Calculated properties

Calculations on an AgAuTe(001) slab (C2/m) (film thickness 11.1 Å) with PBEsol yield a specific surface energy of 0.38 J/m2.
With PET-OMAD-S (machine-learned potential), we obtain for the (11-20) surface of CdGaSbTe (R3m) (4.4 Å film) a specific surface energy of 0.32 J/m2.
Calculations on a CaYPt<sub>2</sub>(110) slab (Fm-3m) (film thickness 9.7 Å) with r2SCAN+SOC (remark: doubtful: it includes the strain energy of another functional's geometry) yield a specific surface energy of 0.99 J/m2.
Calculations on a Zr2Pt2AlBi(110) slab (No. 122) (6.7 Å film) with r2SCAN+SOC (remark: doubtful: it includes the strain energy of another functional's geometry) yield a specific surface energy of 1.71 J/m2.
Calculations on a MgLa<sub>2</sub>Cu<sub>2</sub>(101) slab (P4/mbm) (film thickness 7.0 Å) with PBEsol yield a specific surface energy of 1.10 J/m2.
With PET-OMat-S (machine-learned potential), we obtain for an Y<sub>4</sub>Au<sub>3</sub>Zn(110) slab (P4/mmm) (film thickness 7.5 Å) a specific surface energy of 0.92 J/m2.
Calculations on the (11-20) surface of Co3PtNi2 (P3m1) (6.4 Å film) with PET-OMat-S (machine-learned potential) yield a specific surface energy of 2.22 J/m2.
Calculations on the (010) surface of YIrGe (Pnma) (6.4 Å film) with HISS (remark: doubtful: it includes the strain energy of another functional's geometry) yield a specific surface energy of 1.83 J/m2.